Within rev-vdW-DF2, the TiSi2(131) surface step SiClF2(ad) → SiF2(ad) + Cl(ad) (Strukturbericht C54, Si/Ti-terminated, cell edges a < b < c) is found to have a Si-Cl distance in the transition state (breaking bond) of 2.53 Å, a magnitude of the transition state's imaginary frequency (rigid slab) of 24 cm-1, a net Bader charge on the adsorbate in the transition state of -0.76 e and a zero-point correction to the forward barrier of 0.00 eV.